Calculated properties

Q: What does rSCAN give for Ta3C2N [Ama2] (remark: doubtful: it includes the strain energy of another functional's geometry)?
A: The energy of mixing from TaN and TaC in the P-62m structure is -40.90 meV/atom.